Cr(110) on Sr-ended SrHfO3(101) (orthorhombic perovskite structure) by r²SCAN+rVV10 (remark: this method failed a lab check: a work of adhesion's change between two substrates) → W_sep 1.75 J/m^2, work of adhesion (capped at twice the metal surface energy) 1.75 J/m^2, contact angle 116 deg
P42/nmc ZrO2(001) on R-3 MgPdF6(01-12) by r²SCAN+rVV10 → W_sep 1.11 J/m^2, closest atomic contact across the interface 2.03 angstrom, interfacial dipole energy -0.404 eV
CuAu(101) bonded to β-gallia-structured Al2O3(100) by r²SCAN+rVV10 (remark: this method failed a lab check: a work of adhesion's change between two substrates) → W_sep 0.600 J/m^2, work of adhesion (capped at twice the metal surface energy) 0.596 J/m^2, contact angle 125 deg
LaMg2(110) [Fd-3m] on a ZrRu(110) [Pm-3m] substrate by r²SCAN+rVV10 → W_sep 2.48 J/m^2, closest atomic contact across the interface 2.53 angstrom, work function difference (LaMg2 minus ZrRu) -1.15 eV
WS2(0001) [P6_3/mmc] on a Pr2O2S(0001) [P-3m1] substrate, fit 2 by r²SCAN+rVV10 → W_sep 0.393 J/m^2, closest atomic contact across the interface 2.95 angstrom, interfacial dipole energy 0.122 eV
In(101) [I4/mmm] on a SiTe2(10-10) [P-3m1] substrate, fit 4 by r²SCAN+rVV10 → W_sep 0.663 J/m^2, closest atomic contact across the interface 2.62 angstrom, work function difference (In minus SiTe2) -1.28 eV
WSi2(001) [I4/mmm] on a BaNiO3(11-20) [P6_3/mmc] substrate by r²SCAN+rVV10 (remark: this method failed a lab check: work of separation) → W_sep 3.14 J/m^2
Ta2Si(211) [I4/mcm] on a TaN(100) [Fm-3m] substrate by r²SCAN+rVV10 → W_sep 3.18 J/m^2, closest atomic contact across the interface 2.27 angstrom, work function difference (Ta2Si minus TaN) 1.34 eV
Ta2C(0001) [P-3m1] on a ScGe(111) [Cmcm] substrate by r²SCAN+rVV10 → W_sep 3.75 J/m^2, closest atomic contact across the interface 2.59 angstrom, work function difference (Ta2C minus ScGe) 0.882 eV
Nb(110) [Im-3m] on a SrAgP(10-10) [P6_3/mmc] substrate by r²SCAN+rVV10 (remark: this method failed a lab check: work of separation) → W_sep 2.20 J/m^2
NiF2(100) [P4_2/mnm] on an AlTaO4(010) [Pbcn] substrate by r²SCAN+rVV10 → W_sep 1.09 J/m^2, closest atomic contact across the interface 1.82 angstrom, interfacial dipole energy 0.959 eV
Ru(0001) bonded to La2SiO5(−101) by r²SCAN+rVV10 (remark: this method failed a lab check: a work of adhesion's change between two substrates) → W_sep 1.35 J/m^2, work of adhesion (capped at twice the metal surface energy) 1.35 J/m^2, contact angle 126 deg
P4/mmm TiAl(110) on P6/mmm TaB2(10-11), fit 2 by r²SCAN+rVV10 → W_sep 3.43 J/m^2, closest atomic contact across the interface 2.17 angstrom, work function difference (TiAl minus TaB2) -0.287 eV
LaSn3(110) [Pm-3m] on a Nb(110) [Im-3m] substrate by r²SCAN+rVV10 → W_sep 2.84 J/m^2, closest atomic contact across the interface 2.83 angstrom, work function difference (LaSn3 minus Nb) -0.448 eV
Fm-3m NbC(100) on Pnma BeAl2O4(100), fit 2 by r²SCAN+rVV10 (remark: this method failed a lab check: work of separation) → W_sep 1.32 J/m^2
NdOCl(001) [P4/nmm] on a MoSe2(0001) [P6_3/mmc] substrate, fit 2 by r²SCAN+rVV10 → W_sep 0.251 J/m^2, closest atomic contact across the interface 3.51 angstrom, interfacial dipole energy 0.0766 eV